Computed values

Within SevenNet-0 (machine-learned potential), BaZrTi2O7 in C2 is found to have a ΔHf of -3.2 eV/atom.
Within rVV10, C13H6Cl2N3O2 in #14 (-1.5% (001) biaxial strain) is found to have a calculated Eg of 0.8 eV.
zircon-type lutetium orthovanadate in #141 was studied in r2SCAN (remark: doubtful), where its directionally averaged hole effective mass (harmonic mean) equals 6.454 m_e.
cobalt(III) oxide (Co2O3) in #63 was studied in r2SCAN (remark: not the ground state), where its net magnetization equals 0.7 μB per atom.
An atomically thin sheet of GaIn3Te4 (-1.5% uniaxial strain along the shortest lattice vector) was studied in r2SCAN (remark: doubtful), where its electron effective mass m* equals 0.20 m_e.
Au2Ba3P4 in #12 was studied in r2SCAN, where its wavenumber of the lowest-lying optical phonon at the Brillouin zone centre (negative if imaginary) equals 45.78 cm-1.
Within r²SCAN+D3(BJ), C6H2B2Cl2Se4 in #2 (-1% (001) biaxial strain) is found to have a calculated Eg of 3.2 eV.
Within Stillinger-Weber (force field), HgCdS2 in #160 (+0.75% (10-10) biaxial strain) is found to have a strain energy per atom of 1.054 meV atom⁻¹ and an average in-plane stress (σxx + σyy)/2 (tensile > 0) of 0.865 GPa.
Within HSE06, Sn3GeO8 in #71 (-2.4% (001) biaxial strain) is found to have a calculated Eg of 3.5 eV.
IrLa4SeS2 in #10 (uniaxial strain ε = +2.4% along [001]) was studied in r2SCAN, where its lattice constant a equals 7.351 Å, its b lattice parameter equals 4.151 Å, its unit cell dimension c equals 7.653 Å, its crystal density equals 6.771 g/cm^3, its average nearest-neighbor distance equals 2.925 Å and its shortest center-to-vertex distance in the La coordination polyhedron equals 2.844 Å.
Within r²SCAN+D3(BJ), C26H26S2 in #2 (at a pressure of 3 GPa) (remark: doubtful) is found to have an electron effective mass m* of 2.33 m_e.
anti-rutile dititanium nitride (-1.2% (100) biaxial strain) was studied in PET-OMAD-S (machine-learned potential), where its strain energy per atom equals -2.740 meV atom⁻¹ and its average in-plane stress (σxx + σyy)/2 (tensile > 0) equals -2.931 GPa.
Al6NiIrCo4 in #99 was studied in HSE06, where its density of electronic states g(E) within roughly 0.4 eV on either side of the Fermi level equals 0.278 states/eV per atom, its spin polarisation of the electronic states near the Fermi level equals -2.71 % and its maximum atom-resolved spin moment equals 1.174 Bohr magnetons.
Within mBEEF, NiCo2Mo3Si3 in #156 (uniaxial strain ε = -2% along [1-100]) is found to have a density of electronic states g(E) within roughly 0.2 eV on either side of the Fermi level of 0.540 states/eV per atom.
PtFe2 in #12 (at a pressure of 3 GPa) was studied in r2SCAN, where its density of electronic states g(E) within roughly 0.2 eV on either side of the Fermi level equals 0.629 states/eV per atom, its spin polarisation of the electronic states near the Fermi level equals -56.21 % and its maximum atom-resolved spin moment equals 3.041 Bohr magnetons.
Within r2SCAN, CdCu2SiS2Se2 in #5 (+2.25% shear deformation between [100] and [010]) is found to have a directionally averaged hole effective mass (harmonic mean) of 0.458 m_e, a strain energy per atom of 1.304 meV atom⁻¹ and a τ_shear of 0.899 GPa.
TlNiAlF6 in P312 was studied in TPSS, where its maximum atom-resolved spin moment equals 1.705 Bohr magnetons.
Within PBEsol, CoAg2Cu3Sn6 in P3m1 is found to have a calculated Eg of 0.0 eV.
Ag6Co2Ti3Zr5 in #107 (at a pressure of 5 GPa) was studied in PBEsol, where its lattice constant a equals 4.057 Å, its unit cell dimension c equals 32.09 Å, its crystal density equals 8.583 g/cm^3, its average nearest-neighbor distance equals 2.762 Å, its shortest center-to-vertex distance in the Co coordination polyhedron equals 2.556 Å and its d_max from Co to its first coordination shell equals 2.869 Å.
Sr3AsClBr2 in #123 (+0.5% (001) biaxial strain) was studied in HSE06, where its mean atomic volume equals 35 Å³ per atom.
InGeP in #156 (+0.75% (0001) biaxial strain) was studied in SG4, where its strain energy per atom equals 1.047 meV atom⁻¹ and its average in-plane stress (σxx + σyy)/2 (tensile > 0) equals 0.994 GPa.
Within PBEsol, NiCo6Ge4 in #156 is found to have a net magnetization of 0.3 μB per atom.
Within rev-vdW-DF2, orthorhombic lead(II) oxide (under biaxial strain of +3.6% in the (100) plane, other dimensions fixed) is found to have a strain energy per atom of 12.44 meV atom⁻¹ and an average in-plane stress (σxx + σyy)/2 (tensile > 0) of 2.800 GPa.
Within r²SCAN+D3(BJ), C2H5F6N2Bi in #14 is found to have an electron effective mass m* of 2.00 m_e.